Computed values

formula  space group  method  ΔHf [eV per atom]
In2Al4P2As3Sb  Cm  PET-MAD-S 1.6 (machine-learned potential)  -0.48